Computed values

BLYP gives La incorporated on the Sr sublattice in ordered Ba0.5Sr0.25Ca0.25 [P4/mmm] (1 of 8 replaced) a density of states within about 0.4 eV of the Fermi level of 1.329 states/eV per atom.

LDA gives a sheet of YI3 [R-3] (layer number N = 1) an ionization potential of 6.76 eV.

HSE06 gives P substituting for O in ilmenite NiTiO3 [R-3] (1 in 24) (remark: not the ground state; doubtful: it includes the strain energy of another functional's geometry) a substitution energy of 6.81 eV.

PBEsol predicts that the (001) surface of Ga2RuCa [Pnma] (8.8 Å thin film) has a surface energy of 1.35 J/m².

r²SCAN gives the (010) surface of BaCaZn [C2/m] (4.4 Å film) a mean distance to the nearest neighbour of 2.981 Å, a distance between the film's outermost nuclei of 2.787 Å and a shortest distance between two atoms of 2.430 Å.

PBEsol gives the (10-10) surface of ordered Sn0.5Ge0.5 [P6_3mc] (H-terminated 3.7 Å slab) a surface energy relative to the bulk and H2 molecules of 0.332 J/m².

PBEsol gives Na incorporated on the Zn sublattice in B1 ZnO (1 of 27 replaced) a largest spin moment on one atom of 0.036 μB.

r²SCAN gives Zn4Pt4RhIr3Sc4 [P-43m] a volume of 15.3 Å³ per atom.

r2SCAN+SOC predicts that CuTi5HfTe2 [Amm2] (remark: doubtful: it includes the strain energy of another functional's geometry) has an energy of mixing from Hf6CuTe2 and Ti6CuTe2 in the P-62m structure of 21.86 meV/atom.

PBEsol predicts that the (010) surface of Sn2Pb3S2Te3 [Cm] (4.4 Å thin film) has a computed smallest direct gap of 1.220 eV.

HSEsol predicts that the (010) surface of RbFrO4 [C2/m] (6.4 Å thin film) (remark: doubtful: it includes the strain energy of another functional's geometry) has a surface energy of 0.11 J/m².

vdW-DF3-opt1 predicts that the (001) surface of CoPS [P2_1/c] (13.3 Å thin film) (remark: doubtful: the gap is so narrow that the bands may be crossed or inverted) has a computed smallest direct gap of 0.266 eV.

PET-OMAD-S+D3(BJ) (machine-learned potential) gives Sb2STe2 [P2/m] a bulk modulus of 46 GPa.

WC gives the (101) surface of ordered Ba0.5Ca0.5 [P4/nmm] (8.3 Å thin film) (remark: doubtful: it includes the strain energy of another functional's geometry) a surface energy of 0.44 J/m².

PBEsol gives a neutral vacant Tl site (9-fold site) in FeTl3Cl5 [Fmmm] (36-atom supercell, referenced to the pure elements) a defect formation energy of 0.62 eV.

PBEsol gives P incorporated on the C sublattice in TlBC4N4 [C2/c] (1 of 16 replaced) (remark: doubtful: it relaxed to a cell whose proportions differ from the given one's by over 8%) a net spin moment of the cell of 1 μB and a largest spin moment on one atom of 0.304 μB.

mBJ gives a neutral Li vacancy (site 5 of 5) in Li8TeSe3O16 [P2] (28-atom cell) (remark: doubtful: the cell, or its vacuum, may be too small for this result) a largest spin moment on one atom of 0.492 μB.

PET-OMat-S (machine-learned potential) predicts that La incorporated on the Ba sublattice (14-fold site) in Al3Ga2Ba3 [P6_3/mmc] (1 of 12 replaced) has a substitution energy of -0.50 eV.

rVV10 gives a sheet of PbCdBr2I2 [C2/m] (2 layers) a hole mass (harmonic mean over directions) of 0.706 m_e.

r²SCAN predicts that Zn incorporated on the Cd sublattice (site 5 of 6) in Cd6Se5Te [Pm] (1 of 12 replaced) has a lattice constant a of 7.551 Å, a lattice constant b of 4.363 Å, a lattice constant c of 10.68 Å, a mean distance from the doped site to its 4 nearest neighbours of 2.503 Å and a change in volume per atom of -1.918 %.

HSEsol gives GaMn3Hf2 [P6_3/mmc] a computed band gap of 0.00 eV.

r²SCAN gives a neutral Ga vacancy (5-fold site) in Sr2Pt4NiGa3 [P-4m2] (30-atom cell, from the pure elements) a defect formation energy of 1.71 eV.

r2SCAN+rVV10 predicts that LiFeO3 [Pnna] (remark: not the ground state) has a net moment of 0.60 μB per atom.

LDA predicts that Pb incorporated on the In sublattice in Al2InC [P6_3/mmc] (1 of 8 replaced) has a density of states within about 0.4 eV of the Fermi level of 0.161 states/eV per atom.